{"formula": "NiSi₂", "sg": "Fm3̄m, #225", "case": "C at a vacancy of Ni near Ni on Si's site", "xc": "GGA-PBEsol", "remark": "not checked against measurements; the real crystal may never be dilute in its defects; may not be converged with the cell's size; may depend on the cell's size", "formation-energy difference from C_Si [eV]": -0.83}